Crystal  Space group  Theory  Result
6R-PbI2  R-3m  r2SCAN+rVV10  centroid of the Pb-projected phonon DOS 58 cm-1; centroid of the I-projected phonon DOS 68 cm-1
Rb₃Mo₂Br₉  P6₃/mmc  r2SCAN+U+rVV10  centroid of the Rb-projected phonon DOS 54 cm-1; centroid of the Mo-projected phonon DOS 177 cm-1; centroid of the Br-projected phonon DOS 104 cm-1
La₆Pd₁₃Zn₄  Im-3m  r2SCAN  centroid of the La-projected phonon DOS 98 cm-1; centroid of the Pd-projected phonon DOS 108 cm-1; centroid of the Zn-projected phonon DOS 136 cm-1
ordered Ge₀.₅Si₀.₅  C2/m  r2SCAN  centroid of the Ge-projected phonon DOS 188 cm-1; centroid of the Si-projected phonon DOS 335 cm-1
Ba3GeS5  I4/mcm  r2SCAN+rVV10  centroid of the Ba-projected phonon DOS 82 cm-1; centroid of the Ge-projected phonon DOS 219 cm-1; centroid of the S-projected phonon DOS 204 cm-1
Sr₂RhO₄  I4₁/acd  r2SCAN  centroid of the Sr-projected phonon DOS 134 cm-1; centroid of the Rh-projected phonon DOS 241 cm-1; centroid of the O-projected phonon DOS 365 cm-1
BaPtV₂O₈  P-3  r2SCAN  centroid of the Ba-projected phonon DOS 79 cm-1; centroid of the Pt-projected phonon DOS 196 cm-1; centroid of the V-projected phonon DOS 417 cm-1; centroid of the O-projected phonon DOS 451 cm-1
CaCrF5  C2/c  r2SCAN+U  centroid of the Ca-projected phonon DOS 232 cm-1; centroid of the Cr-projected phonon DOS 347 cm-1; centroid of the F-projected phonon DOS 294 cm-1
RhSnS  P2₁/c  r2SCAN  ⟨ωph⟩ 204 cm-1; ΘD from the first moment of the phonon DOS 392 K; max. phononic bandgap width 29 cm-1; phonon zero-point energy EZP 38.0 meV/atom; constant-volume specific heat capacity at 298 K 0.269 J g⁻¹ K⁻¹
Tl₂PbZrS₄  C2/c  r2SCAN+rVV10  centroid of the Tl-projected phonon DOS 45 cm-1; centroid of the Pb-projected phonon DOS 62 cm-1; centroid of the Zr-projected phonon DOS 147 cm-1; centroid of the S-projected phonon DOS 205 cm-1
Ba₅Re₃O₁₅Cl  P6₃cm  r2SCAN  centroid of the Ba-projected phonon DOS 96 cm-1; centroid of the Re-projected phonon DOS 202 cm-1; centroid of the O-projected phonon DOS 440 cm-1; centroid of the Cl-projected phonon DOS 108 cm-1
YAgW₂O₈  P2/c  r2SCAN  centroid of the Ag-projected phonon DOS 96 cm-1; centroid of the Y-projected phonon DOS 169 cm-1; centroid of the W-projected phonon DOS 191 cm-1; centroid of the O-projected phonon DOS 456 cm-1
TbPS  Pnma  r2SCAN  centroid of the Tb-projected phonon DOS 114 cm-1; centroid of the P-projected phonon DOS 270 cm-1; centroid of the S-projected phonon DOS 256 cm-1
delafossite CuAlO₂  R-3m  r2SCAN  centroid of the Cu-projected phonon DOS 174 cm-1; centroid of the Al-projected phonon DOS 432 cm-1; centroid of the O-projected phonon DOS 537 cm-1
Mg₂Pd₃O₈  C2/m  r2SCAN  centroid of the Mg-projected phonon DOS 302 cm-1; centroid of the Pd-projected phonon DOS 272 cm-1; centroid of the O-projected phonon DOS 480 cm-1
Ag₂In₂Te₃Se  C2  r2SCAN+rVV10  centroid of the Ag-projected phonon DOS 77 cm-1; centroid of the In-projected phonon DOS 116 cm-1; centroid of the Te-projected phonon DOS 109 cm-1; centroid of the Se-projected phonon DOS 144 cm-1